Computed values

Calculations on SnSi3C2Ge2 (Cm) (+1% uniaxial strain along [100]) with GFN1-xTB (tight binding) yield a density of states N(E) averaged over approximately E_F ± 0.2 eV of 0.049 states/eV per atom. With AM05, we obtain for L21 Ni2MnSb an E_f of -0.14 eV per atom.